Computed values

[rev-vdW-DF2] Bi2SSeTe [Pm, #6]: computed smallest valence-to-conduction band gap at the same k-point = 0.225 eV